Computed values

At the PBE0@PBE level, neutral niobium on the tantalum site (Nb_Ta) in TaNbO5 (Pmm2) (28 atoms/cell) shows a calculated width of the largest electronic gap close to EF of 4.684 eV and a calculated electronic gap between occupied and empty levels of 4.684 eV.
At the HSE level, a (11-20) slab of SrMg2Bi2 (P-3m1) (thickness t = 9.6 Å) shows a calculated lowest direct band-gap energy E_dir of 1.173 eV.
According to PET-MAD-S 1.6 (machine-learned potential), lead at the aluminum position (Pb_Al) (site 2 of 2) in ordered Al0.75In0.25 (I4/mmm) (1 in every 24 substituted) has a substitution energy of 0.78 eV.
According to PET-MAD-S 1.6 (machine-learned potential), Ge3Si2C (Imm2) has an incompressibility of 98 GPa.
At the LDA level, a (11-20) slab of ordered Hf0.5Zr0.5N (P-6m2) (thickness t = 7.8 Å) shows a density of states within about 0.2 eV of the Fermi energy of 0.536 states/eV per atom.
At the GGA-PBEsol level, SbTiNbO6 (P-1) shows a calculated width of the largest electronic gap close to EF of 2.294 eV and a calculated electronic gap between occupied and empty levels of 2.294 eV.
At the GGA-PBEsol level, cobalt at the nickel position (Co_Ni) (site 1 of 5) in Fe3PtNi8 (Pmmm) (12.5% Co doping) shows a density of states within about 0.4 eV of the Fermi energy of 0.837 states/eV per atom, an electron spin polarization in an energy window around EF of -50.23 %, a net magnetic moment of the simulation cell (spin only) of 14.67 μ_B and a maximum spin magnetic moment on a single atom of 2.863 μ_B.
According to GGA-PBEsol, cadmium at the aluminum position (Cd_Al) (site 1 of 2) in ordered Ga0.6Al0.4N (Cm) (1 in every 6 substituted) has an a-axis length of 10.53 angstrom, a lattice constant b of 3.178 angstrom, a c-axis lattice parameter of 7.775 angstrom, an average nearest-neighbor distance at the 4-coordinate dopant site of 2.172 angstrom and a volume change per atom of 2.905 %.
According to GGA-PBEsol, Ba substituting for Cs in CsTaTe3 (P63/mmc) (1 in 6) (remark: doubtful: the cells may differ in a second way, such as a distortion that only some of them made, so their differences needn't come from the stated change) has a density of states within about 0.4 eV of the Fermi energy of 0.397 states/eV per atom.
According to GGA-PBE, neutral interstitial hydrogen (H_i) in Sr3VRuO7 (I4mm) (24 atoms/cell) has a displacement d_max of the most displaced host atom of 0.299 angstrom.
At the MACE-MPA-0 (machine-learned potential) level, Cs4BiNbBr4Cl8 (C2/m) shows a formation energy of -1.63 eV atom⁻¹.
According to GGA-PBEsol, a (10-10) slab of Sc2Al (P6_3/mmc) (thickness t = 8.4 Å) has a surface energy per unit area of 1.57 J m-2.